At the r2SCAN level, a neutral vacancy on the Cd sublattice (V_{Cd}) in hexagonal ScCd3 in P6_3/mmc (supercell size: 24 atoms, chemical potential limit: Cd-rich) shows a defect formation energy of 1.2 eV.
At the r2SCAN level, a neutral vacancy on the O sublattice (V_{O}) (next to 2 Fe and 1 Sb) in orthorhombic FeSbO4 in Cmmm (24-atom cell, μi = μi(pure element)) (remark: doubtful: it includes the strain energy of another functional's geometry) shows a defect formation energy of 3.5 eV.
According to r2SCAN+D3(BJ), a neutral H interstitial in TaSnS4 in P-3m1 (24-atom cell, from the pure elements) has a defect formation energy of 0.8 eV.
According to PBE, a neutral Ge-on-Si antisite defect (Ge_{Si}) (next to 4 Si) in orthorhombic ordered Ge0.25Si0.75 in Amm2 (Si-rich chemical potentials, 32 atoms per supercell, biaxial ε∥ = +0.75% in (11-20)) (remark: doubtful: it includes the strain energy of another functional's geometry) has a defect formation energy of -0.1 eV.
At the PBE level, a neutral vacancy on the Cu sublattice (V_{Cu}) in C16 Al2Cu (supercell size: 24 atoms, chemical potential limit: Cu-rich) shows a defect formation energy of 1.0 eV.
According to PET-MAD-S 1.6 (machine-learned potential), a neutral Hf vacancy in Hf3InN4 in Pm-3m (32-atom cell, from the pure elements) has a defect formation energy of 1.8 eV.
At the RPBE level, a neutral vacancy on the Y sublattice (V_{Y}) in rhombohedral LaYAl2O6 in R32 (40-atom cell, μi = μi(pure element)) (remark: doubtful: it includes the strain energy of another functional's geometry) shows a defect formation energy of 11.5 eV.
At the PET-OMat-S (machine-learned potential) level, a neutral Y interstitial (Y_{i}) in half-Heusler YNiBi (24-atom cell, μi = μi(pure element)) shows a defect formation energy of 2.4 eV.
According to AM05, a neutral interstitial H atom (H_{i}) in Ir (36-atom cell, μi = μi(pure element)) (remark: doubtful: it includes the strain energy of another functional's geometry) has a defect formation energy of 0.7 eV.
At the revTPSS level, a neutral P interstitial (P_{i}) in trigonal InAlAsP in P3m1 (36-atom cell, μi = μi(pure element)) (remark: doubtful: it includes the strain energy of another functional's geometry) shows a defect formation energy of 2.5 eV.
According to r2SCAN, a neutral Ti interstitial (Ti_{i}) in orthorhombic ordered Zr0.25Ti0.75O2 in C222 (36-atom cell, μi = μi(pure element)) (remark: doubtful: it includes the strain energy of another functional's geometry) has a defect formation energy of -0.8 eV.
According to MACE-MPA-0 (machine-learned potential), a neutral Cl vacancy in Ba2CuO2Cl in R-3m (24-atom cell, from the pure elements) has a defect formation energy of 4.3 eV.
According to r2SCAN, a neutral La interstitial (La_{i}) in tetragonal LaIrSi3 in I4mm (25-atom cell, μi = μi(pure element)) (remark: doubtful: it includes the strain energy of another functional's geometry) has a defect formation energy of 6.8 eV.
At the PBE level, a neutral In-on-Ga antisite defect (In_{Ga}) in tetragonal In2GaAlN4 in I-4 (32-atom cell, μi = μi(pure element)) (remark: doubtful: it includes the strain energy of another functional's geometry) shows a defect formation energy of 1.8 eV.
At the SevenNet-0 (machine-learned potential) level, a neutral Pd-on-Si antisite defect (Pd_{Si}) (next to 6 Co, 1 Pd and 6 Si) in rhombohedral Co3PdSi4 in R3 (32-atom cell, μi = μi(pure element)) shows a defect formation energy of 0.7 eV.
At the r2SCAN+SOC level, a neutral interstitial H atom (H_{i}) in monoclinic TiNbSiGe in Cm (32-atom cell, μi = μi(pure element)) (remark: doubtful: it includes the strain energy of another functional's geometry) shows a defect formation energy of 0.8 eV.